Computed values

harmonic transition-state theory on r²SCAN+rVV10//rev-vdW-DF2 gives the decomposition of *Ir(CH₂CHCH₂)₃ to *Ir(CH₂CHCH₂)₂ and *CH₂CHCH₂ on NH-modified Ir(111) (NH coverage 3.7 nm⁻²) (lateral cell area: 1.61 nm²) (remark: the same calculation in rev-vdW-DF2 missed its lab check on clean surfaces' barriers; counts from the reactant's rearranged layer; the top may be too high, as its layer is in a higher form than the reactant's; the search may have missed a lower arrangement of the layer; any barrier to entering the layer is left out; DFT didn't follow the whole path; the saddle is mainly another motion than the bond's breaking; may be too fast, as any rise to the separated fragments isn't counted) a log10 of the probability of reaction per impinging gas molecule at 300 °C, provided the layer does not block it of -2.8.
harmonic transition-state theory on r²SCAN+rVV10//rev-vdW-DF2 predicts that the elementary step CH₃CH₂I* ⟶ CH₂CH₂I* + H* on a Ru(0001) surface precovered with 1,5-cyclooctadiene at 1.3 nm⁻² (1.59 nm² cell, cod: 1,5-cyclooctadiene) (remark: the same calculation in rev-vdW-DF2 missed its lab check on clean surfaces' barriers; any barrier to entering the layer is left out; the saddle is mainly another motion than the bond's breaking; may be too fast, as any rise to the separated fragments isn't counted; a reactant or product has no intact minimum; further bonds break past the saddle) has a log10 of the probability of reaction per impinging gas molecule at 300 °C, provided the layer does not block it of 0.0.
harmonic transition-state theory on r²SCAN+rVV10//rev-vdW-DF2 gives the decomposition of adsorbed Rh(CH₂CHCH₂)(CO)₂ to adsorbed Rh(CH₂CHCH₂)(CO) and CO over the rhodium (211) surface with 7.5 preadsorbed CO per square nanometer (lateral cell area: 1.07 nm²) (remark: the same calculation in rev-vdW-DF2 missed its lab check on clean surfaces' barriers; the slab's lower magnetic state isn't used; may be too fast, as any rise to the separated fragments isn't counted) a log10 of the probability of reaction per impinging gas molecule at 300 °C, provided the layer does not block it of 0.0.
harmonic transition-state theory on RPBE//rev-vdW-DF2 predicts that MoO₂Br₂(ads) → MoO₂Br(ads) + Br(ads) on Mo(321) at a CO precoverage of 7.2 nm⁻² (lateral cell area: 1.11 nm²) (remark: the saddle has no imaginary mode on a rigid slab; the layer rearranges into a higher form than its reference, and a lower one may exist; may be too fast, as any rise to the separated fragments isn't counted) has a log10 of the probability of reaction per impinging gas molecule at 300 °C, provided the layer does not block it of 0.0.